| Crystal | Symmetry | Theory | ε1 at 633 nm | Imaginary part of the relative permittivity at 633 nm |
|---|---|---|---|---|
| Ga2ZnCuBa | I-4m2 | r²SCAN | -5.1 | 15 |
| Fe2B3 | P63/mmc | r²SCAN | 16 | 23 |